Calculated properties

Calculations on Bi2GeTeO8 (space group No. 2) with DFT-PBEsol yield a formation energy of -1.33 eV/atom.